Calculated properties

According to DFT-PBE, Ge$_2$HfO$_{10}$Zr$_2$ (R$\bar{3}$m) has an effective mass of electrons of 0.65 m0.
Experiment gives unstrained CSi (phase not stated) an electron mass of 0.6 m_e (mean value). At the DFT (r2SCAN) level, 33R-CSi (+3% [11$\bar{2}$0] uniaxial strain, lateral dimensions fixed) (remark: doubtful: the result may have an error that comes from the set-up or the analysis) shows an effective mass of electrons of 0.45 m0.
At the RPBE level, BN$_4$Sc$_3$ (Pm) (at 6 gigapascals) shows an effective mass of electrons of 0.87 m0.
At the DFT-PBE level, Sc4InAl3N8 (C2/m) (+1% uniaxial strain along [100]) shows an effective mass of electrons of 0.47 m0.
At the DFT (r2SCAN) level, ZrSn3C4 (P-43m) (+1.5% uniaxial strain along [001]) shows an effective mass of electrons of 0.40 m0.
At the r²SCAN+D3(BJ) level, Li$_3$O$_2$Rb (P$\bar{3}$m1) shows an effective mass of electrons of 0.53 m0.
According to rev-vdW-DF2, AlInP$_2$ (P3m1) has an effective mass of electrons of 0.36 m0.
At the DFT (r2SCAN) level, Ga$_2$O$_6$PbSr (R$\bar{3}$) (at 3 gigapascals) shows an effective mass of electrons of 0.39 m0.